Simulation summary

We ran r2SCAN on V2Mn6Ru16CuAl6Si (space group Fm-3m) and found that its net spin moment is 0.0 μB/atom.
When CoTeO4 (space group P2_1/c) is calculated with r2SCAN, the shear elastic modulus is 89 GPa and the Young's modulus of elasticity is 226 GPa.
We ran r2SCAN+rVV10 on GaNbSbO5 (space group C2) and found that its calculated E_gap is 0.0 eV.
We ran r2SCAN on LiPt2Al(100) (space group P2_1) and found that its surface energy per unit area is 1.3 J/m^2.